Simulation summary

We ran MACE-MPA-0 (machine-learned potential) on HfMoWC$_{2}$ [R3m] and found that its formation energy per atom is -0.25 eV per atom.